Simulation summary

vapor-phase abstraction reaction of WOF4 with hydrogen atoms producing WOF3 and HF | PW6B95-D3(BJ)//ωB97X-D3(BJ) (remark: the same calculation in ωB97M-V missed its lab check on transition metals' reaction enthalpies; strong spin-orbit coupling is left out) | ΔH of reaction at 298 K: -27.0 kJ mol⁻¹
the gas-phase reaction Mo(OEt)5 → MoH(OEt)4 + MeCHO | r2SCAN-D4//PBE0-D3(BJ) (remark: not checked against measurements) | enthalpy change of the reaction at 298 K: 181.0 kJ mol⁻¹
the gas-phase ligand exchange Rh(CH2CHCH2)3 + SiH2Cl2 → RhH(CH2CHCH2)2 + SiHCl2CH2CHCH2 | ωB97M-V//ωB97X-D3(BJ) (remark: not checked against measurements) | ΔH of reaction at 298 K: 5.3 kJ mol⁻¹ | ΔG_rxn (100 °C, 1 bar): -7.8 kJ mol⁻¹ | ΔG_rxn (200 °C, 1 bar): -10.5 kJ mol⁻¹ | ΔG_rxn (300 °C, 1 bar): -13.2 kJ mol⁻¹ | ΔG_rxn (400 °C, 1 bar): -15.7 kJ mol⁻¹
gas-phase reaction Ti(N(CH3)2)2Cl2 → TiH(N(CH3)2)Cl2 + CH3NCH2 | r2SCAN-D4//PBE0-D3(BJ) (remark: not checked against measurements) | molar reaction enthalpy at 298 K: 232.9 kJ mol⁻¹
gas-phase reaction Pt(CH3)2(cod) → Pt(CH3)2 + cod, cod: 1,5-cyclooctadiene | r2SCAN+rVV10//PBE0-D3(BJ) (remark: not checked against measurements) | molar reaction enthalpy at 298 K: 245.9 kJ mol⁻¹
gas-phase oxygen atom transfer reaction MoO2F2 + CO → MoOF2 + CO2 | CCSD(T)//ωB97X-D3(BJ) (remark: the same calculation in ωB97M-V missed its lab check on transition metals' reaction enthalpies) | ΔH of reaction at 298 K: 97.6 kJ mol⁻¹
gas-phase reaction NiCl2 → NiCl + Cl | r2SCAN+rVV10//PBE0-D3(BJ) | molar reaction enthalpy at 298 K: 412.8 kJ mol⁻¹
gas-phase reaction WO2F2 → WO2F + F | rev-vdW-DF2//PBE0-D3(BJ) | molar reaction enthalpy at 298 K: 613.0 kJ mol⁻¹
gas-phase reaction HfI4 + cyclo[OSiH2OSiH2] → Hf(OSiH2OSiH2I)I3, second reactant: a molecular model of a siloxane ring of two Si; surface modeled: silica | ωB97M-V//ωB97X-D3(BJ) (remark: not checked against measurements; the new group bends back onto the metal, which a surface may not allow; the bond is only partly broken in the product) | ΔH of reaction at 298 K: -130.4 kJ mol⁻¹ | ΔG_rxn (100 °C, 1 bar): -77.3 kJ mol⁻¹ | ΔG_rxn (200 °C, 1 bar): -61.9 kJ mol⁻¹ | ΔG_rxn (300 °C, 1 bar): -46.6 kJ mol⁻¹ | ΔG_rxn (400 °C, 1 bar): -31.3 kJ mol⁻¹
the gas-phase reaction Rh(CH2CHCH2)(CO)2 → Rh(CH2CHCH2)(CO) + CO | r2SCAN+rVV10//PBE0-D3(BJ) (remark: not checked against measurements) | molar reaction enthalpy at 298 K: 214.2 kJ mol⁻¹
gas-phase ligand exchange MoH2Cp2 + SiH2I2 → MoHCp2I + SiH3I | ωB97M-V//ωB97X-D3(BJ) (remark: not checked against measurements) | ΔH of reaction at 298 K: -11.5 kJ mol⁻¹ | ΔG_rxn (100 °C, 1 bar): -10.1 kJ mol⁻¹ | ΔG_rxn (200 °C, 1 bar): -9.5 kJ mol⁻¹ | ΔG_rxn (300 °C, 1 bar): -8.9 kJ mol⁻¹ | ΔG_rxn (400 °C, 1 bar): -8.2 kJ mol⁻¹
gas-phase reaction ZrCl3(OMe) → ZrHCl3 + HCHO | PBE0-D3(BJ) (remark: not checked against measurements) | enthalpy change of the reaction at 298 K: 299.7 kJ mol⁻¹ | entropy of reaction at 298 K and 1 bar: 152 J/(mol K)
oxidative addition PtCl2(CO)(g) + N2H4(g) → Pt(NH2)2Cl2(CO)(g) | PW6B95-D3(BJ)//ωB97X-D3(BJ) (remark: the same calculation in ωB97M-V missed its lab check on transition metals' reaction enthalpies) | ΔH of reaction at 298 K: -22.9 kJ mol⁻¹
gas-phase reaction SiF2(CH3)2 → SiF(CH2)(CH3) + HF | rev-vdW-DF2//PBE0-D3(BJ) (remark: not checked against measurements) | molar reaction enthalpy at 298 K: 373.9 kJ mol⁻¹
the gas-phase silylation TiBr4 + SiH2Cl2 → Ti(SiHCl2)Br3 + HBr | r2SCAN-D4//ωB97X-D3(BJ) (remark: not checked against measurements) | ΔH of reaction at 298 K: 171.9 kJ mol⁻¹
reaction In(CH3)3(g) + SiH2Cl2(g) → In(SiHCl2)(CH3)2(g) + CH4(g) | CCSD(T)//ωB97X-D3(BJ) (remark: not checked against measurements) | ΔH of reaction at 298 K: -47.4 kJ mol⁻¹
gas-phase insertion reaction of SiH2 with CoCl2 giving Co(SiH2Cl)Cl | PW6B95-D3(BJ)//ωB97X-D3(BJ) (remark: the same calculation in ωB97M-V missed its lab check on transition metals' reaction enthalpies; the bond is only partly broken in the product) | ΔH of reaction at 298 K: -187.1 kJ mol⁻¹
gas-phase reaction InH2(nPr) → InH3 + propene | PBE0-D3(BJ) (remark: not checked against measurements) | enthalpy change of the reaction at 298 K: 100.4 kJ mol⁻¹ | entropy of reaction at 298 K and 1 bar: 137 J/(mol K)
the gas-phase reaction Ru(PhEt)(chd) → Ru(PhEt) + chd, PhEt: ethylbenzene, chd: 1,3-cyclohexadiene | ωB97M(2)//PBE0-D3(BJ) (remark: not checked against measurements; far from the other functionals) | molar reaction enthalpy at 298 K: 402.4 kJ mol⁻¹
gas-phase reaction Al(N(CH3)2)2(EtCp) → Al(N(CH3)2)2 + EtCp | r2SCAN-D4//PBE0-D3(BJ) (remark: not checked against measurements) | molar reaction enthalpy at 298 K: 292.6 kJ mol⁻¹
gas-phase ligand exchange Rh(acac)(cod) + BH3 → RhH(cod) + BH2OC(CH3)(CHC(CH3)(O)), acac: acetylacetonate, cod: 1,5-cyclooctadiene | PBE0-D3(BJ)//ωB97X-D3(BJ) (remark: not checked against measurements) | ΔH of reaction at 298 K: -6.7 kJ mol⁻¹
gas-phase reaction Ru(C2H5)Cp(CO)2 + Si(OH)4 → Ru(OSi(OH)3)(C2H5)(CO)2 + CpH, second reactant: a molecular model of a silanol, in a model with no Si-H; surface modeled: silica | ωB97M-V//ωB97X-D3(BJ) (ωB97X-V for some structures) (remark: not checked against measurements; the new group bends back onto the metal, which a surface may not allow) | ΔH of reaction at 298 K: 131.3 kJ mol⁻¹ | ΔG_rxn (100 °C, 1 bar): 132.0 kJ mol⁻¹ | ΔG_rxn (200 °C, 1 bar): 132.9 kJ mol⁻¹ | ΔG_rxn (300 °C, 1 bar): 133.9 kJ mol⁻¹ | ΔG_rxn (400 °C, 1 bar): 135.0 kJ mol⁻¹
the gas-phase reaction CoBr2 + NH3 → CoBr(NH2) + HBr | CCSD(T)//PBE0-D3(BJ) (remark: not checked against measurements; a large T1 diagnostic) | enthalpy change of the reaction at 298 K: 111.4 kJ mol⁻¹
gas-phase abstraction Ir(acac)(CO)2 + CH3 → Ir(CH3C(O)CHC(CH2)O)(CO)2 + CH4, acac: acetylacetonate | PBE0-D3(BJ)//ωB97X-D3(BJ) (remark: the same calculation in ωB97M-V missed its lab check on transition metals' reaction enthalpies) | ΔH of reaction at 298 K: -47.6 kJ mol⁻¹